Calculated properties

| Crystal | Space group | System | Functional | Remark | Result |
|---|---|---|---|---|---|
| Cu₃Ge₄O₁₂Sr | Im3̄ | +2% biaxial strain parallel to (001) | PBEsol+DMFT | - | calculated band gap Eg 2.79 eV |
| Cu₄GeSb₃ | Pm3̄m | - | PET-OMAD-S (machine-learned potential) | - | lowest zone-centre optic mode frequency (negative when imaginary) -38.61 1/cm |
| CoHfMoTi | P4mm | - | r²SCAN | doubtful | net magnetic moment μ 0.12 μ_B/atom |
| MgCl2 | - | sheet | TASK | doubtful: the result may have an error that comes from the set-up or the analysis | effective mass of electrons 0.72 m₀ |
| ClGeI | Pnma | lattice fixed to that of SnClI | GLLB-SC | - | effective mass of electrons 0.52 m₀ |
| As₂BiGa | R3m | - | r2SCAN+rVV10 | - | formation energy from the elements 0.02 eV/atom |
| C6H18Si2Se | C2/c | - | SG4 | - | effective mass of electrons 0.52 m₀ |
| Ag₂Cl₆Te | R3̄ | - | HSE06+BSE | - | exciton binding energy (lowest direct state) 0.894 eV; photon energy of the first optically allowed exciton resonance 2.696 eV; refractive index n at 589 nm with electron-hole interaction 2.390 |
| Ag₄Au₅Pd | Cmmm | - | GGA-PBEsol | - | bulk modulus K 155 GPa |
| Na2Ta2Se3S | P3m1 | - | DFT-LDA | - | calculated lowest direct band-gap energy E_dir 1.264 eV |
| P₄Tb₃Zr | Cmmm | - | PET-OMat-S (machine-learned potential) | - | bulk modulus K 98 GPa |
| Pd2CoSn4 | C2/m | -1.5% biaxial strain in the (001) plane | r²SCAN | - | longest Pd–X distance (X = first-shell neighbor) 3.349 Å; lattice strain perpendicular to the (001) planes 2.073 % |